- CH3CH2CH2CH_ad → CH3CH2CH2C_ad + H_ad on TiSi2(021) (C49 phase, Si termination, axes b > c > a): optB88-vdW//rev-vdW-DF2 (remark: the same calculation in rev-vdW-DF2 missed its lab check) activation barrier relative to the adsorbed reactant 0.73 eV
- SiH4* → SiH3* + H* on Mo(110) already carrying 8.0 × 10¹⁴ O adatoms/cm², 1.12 nm² of surface per periodic cell: optB88-vdW//rev-vdW-DF2 (remark: the same calculation in rev-vdW-DF2 missed its lab check on clean surfaces' barriers; the layer rearranges into a higher form than its reference, and a lower one may exist; an adsorbed state may be short-lived; it may split as it lands; the top lies below the separated reactants or products) activation barrier relative to the adsorbed reactant 0.02 eV